First-principles data

r²SCAN run on trirutile Ta2CuO6 finished: net spin moment = 0.11 μB per atom
r2SCAN+rVV10 run on La3N2 [P-3m1] finished: net spin moment = 0.14 μB per atom
r2SCAN+U run on MoSn2O6 [P42/mnm] finished: net spin moment = 0.00 μB per atom
r2SCAN+U run on FeB2O4 [P-1] finished: net spin moment = 0.00 μB per atom